With PBEsol, we obtain for the (10-11) surface of Y2C electride (R-3m) (9.1 Å film) an E$_{surf}$ of 1.3 J/m2. Calculations on WMoGeSi$_{3}$(010) (Cmcm) (7.9 Å thick) with r2SCAN+D3(BJ)+SOC yield an E$_{surf}$ of 2.6 J/m2.